First-principles data

Ba2YInAg2S2Se4 [C2/m] was studied in HSE06 (remark: doubtful: the cell and its end members may not have kept one structure), where its formation energy referenced to the Cmcm phases of BaYAgSSe2 and BaInAgSSe2 equals 1.520 meV atom⁻¹.